{"formula": "TiN(100) (clean surface)", "case": "reaction [C4H9S]* + MoF6 → F* + [C4H9S]MoF5* at a full inhibitor layer of butanethiol (bound by BuSH → C4H9S* + ½ H2; 5.6 per nm²), 1.78 nm² periodic slab, gas held at 10 Pa", "xc": "transition-state theory on optB88-vdW//r2SCAN+rVV10", "remark": "not checked against measurements; from a constrained structure, not a true saddle; the reference layer relaxed to a lower form; the top may be a constrained point on the way into the layer; with estimated vibrations", "log10 of the reaction probability per surface collision at 400 °C": -11.6}